Calculated properties

| compound | symmetry | case | theory | result | experiment |
|---|---|---|---|---|---|
| SnS2 | P63/mmc | - | r²SCAN+rVV10 | ρ 4.44 g/cm^3; signed distance to the hull of all other phases (positive above) 312 meV atom⁻¹; cohesive energy 3.42 eV atom⁻¹ | SnS2 (P-3m1): density = 4.49 g/cm³, cohesive energy = 3.49 eV per atom (heats of formation) |
| orthorhombic ScNiAg3Bi3 | Pmm2, No. 25 | spin-restricted | r²SCAN+rVV10 | ρ 9.71 g/cm^3; cohesive energy 3.48 eV atom⁻¹; density of states at the Fermi energy 0.285 per eV per atom | - |
| monoclinic KSr2Ni2O6 | C2, No. 5 | - | r²SCAN+U | ρ 5.05 g/cm^3; signed distance to the hull of all other phases (positive above) 54 meV atom⁻¹ | - |
| rhombohedral NaSr6Ni3O12 | R32, No. 155 | - | r²SCAN+U | ρ 5.32 g/cm^3; signed distance to the hull of all other phases (positive above) 15 meV atom⁻¹; density of states at the Fermi energy 0.37 per eV per atom | - |